Fr1 S2 Sc1 [#194] was studied in AM05+SOC, where its computed Eg^dir equals 1.897 eV.
Within r2SCAN, Au2 Lu1 O6 Sc1 [#10] (ε_biax = +3% in the (100) plane) is found to have a strain energy Es of 25.77 meV per atom and an average in-plane stress (tensile positive) of 9.815 GPa.
Within rVV10, Mo2SSe2Te [P3m1] (on the lattice of Hf2SSe2Te) is found to have a net magnetic moment μ of 0.66 μB/atom.
Nb1 Ni1 Sn1 [#216] (P = 1.5 GPa) was studied in HSE06, where its computed energy gap equals 0.00 eV.